Ba1 Ca1 Hf2 O6 in P4/mmm by LDA → lowest ω_opt(Γ) (< 0 if imaginary) -142.9 cm^-1
Cs1 I6 Pb2 Rb1 in P4/mmm by MACE-MPA-0+D3(BJ) (machine-learned potential) → lowest ω_opt(Γ) (< 0 if imaginary) -33.59 cm^-1
SrRuN2 in P4/nmm by PET-MAD-S 1.6 (machine-learned potential) → lowest ω_opt(Γ) (< 0 if imaginary) 97.32 cm^-1
Ge1 O4 Sn1 in P-4m2 by GGA-PBE → lowest ω_opt(Γ) (< 0 if imaginary) 100.2 cm^-1
Co2 La1 O6 Y1 in P-3m1 by SevenNet-l3i5 (machine-learned potential) (remark: not the ground state) → lowest ω_opt(Γ) (< 0 if imaginary) -153.4 cm^-1
Cs1 Hf2 O6 Sc1 in P4/mmm by MACE-MPA-0 (machine-learned potential) → lowest ω_opt(Γ) (< 0 if imaginary) -305.7 cm^-1
C1 Ge7 in P3m1 by MACE-MPA-0 (machine-learned potential) → lowest ω_opt(Γ) (< 0 if imaginary) 50.95 cm^-1
Ge3 Si1 in R3m by PET-OMAD-S (machine-learned potential) → lowest ω_opt(Γ) (< 0 if imaginary) 64.09 cm^-1
FeSi2 in P4/mmm by GGA-PBEsol → lowest ω_opt(Γ) (< 0 if imaginary) 229.7 cm^-1
1T-palladium ditelluride, +2% (0001) biaxial strain, out-of-plane dimension fixed by MACE-MPA-0 (machine-learned potential) → lowest ω_opt(Γ) (< 0 if imaginary) 57.44 cm^-1
N2 Sr1 Zr1 in R-3m, -2.4% (0001) biaxial strain, out-of-plane dimension fixed by LDA → lowest ω_opt(Γ) (< 0 if imaginary) 133.6 cm^-1
Bi1 Ga1 N4 Sc2 in C2/m by PET-OMAD-S (machine-learned potential) → lowest ω_opt(Γ) (< 0 if imaginary) -138.6 cm^-1
marcasite-type iron diselenide in Pnnm, uniaxial strain ε = -1.5% along [001] by MACE-MPA-0 (machine-learned potential) → lowest ω_opt(Γ) (< 0 if imaginary) 112.0 cm^-1
CoIr2Si6 in I4/mmm by PET-OMat-S (machine-learned potential) → lowest ω_opt(Γ) (< 0 if imaginary) 84.79 cm^-1
C1 Hf4 N5 Zr2 in Cm by MACE-MPA-0 (machine-learned potential) → lowest ω_opt(Γ) (< 0 if imaginary) 89.57 cm^-1
GeSe (germanium monoselenide), two-dimensional (2D) nanosheet by GGA-PBEsol → lowest ω_opt(Γ) (< 0 if imaginary) 70.74 cm^-1
orthorhombic ruthenium diboride by GGA-PBEsol → lowest ω_opt(Γ) (< 0 if imaginary) 138.6 cm^-1
Ge3 N8 Si3 in P-6 by GGA-PBE → lowest ω_opt(Γ) (< 0 if imaginary) 136.6 cm^-1, average ε∞ 4.689, isotropically averaged refractive index n(λ → ∞) 2.165, birefringence (ne − no) 0.018
Bi2 Se2 Te1, two-dimensional (2D) nanosheet, biaxial strain ε∥ = -1% by MACE-MPA-0+D3(BJ) (machine-learned potential) → lowest ω_opt(Γ) (< 0 if imaginary) 41.00 cm^-1
V2MoRu in Fm-3m, at 3 GPa by MACE-MPA-0 (machine-learned potential) → lowest ω_opt(Γ) (< 0 if imaginary) 192.0 cm^-1
ZrNCl, sheet, +0.75% uniaxial strain in its plane, at right angles to a shortest lattice vector by GGA-PBEsol → lowest ω_opt(Γ) (< 0 if imaginary) 121.6 cm^-1
O9 Pb3 W2 in R-3c by MACE-MPA-0 (machine-learned potential) → lowest ω_opt(Γ) (< 0 if imaginary) -70.91 cm^-1
ZrN (zirconium mononitride) in P6₃/mmc by PET-OMAD-S (machine-learned potential) → lowest ω_opt(Γ) (< 0 if imaginary) 174.4 cm^-1
LiNbO₃ (LN) in C2/m by GGA-PBEsol → lowest ω_opt(Γ) (< 0 if imaginary) 64.01 cm^-1, average ε∞ 4.378 [measured: LiNbO3 (R3c): electronic permittivity 4.5 (single crystal, at 1060 nm, square of refractive index at 1.06 um)]